Calculated properties

According to PBEsol, Ni5Ta (P-62m) has a DOS within ~0.2 eV of EF of 0.781 states/eV per atom.
According to PET-OMat-S (machine-learned potential), ordered Sr2In0.5Ga2.5Si (Imm2) has a formation energy per atom of -0.43 eV per atom.